Calculated properties

LiCrF3 in Cc by r2SCAN+U → formation energy from the elements -2.85 eV atom⁻¹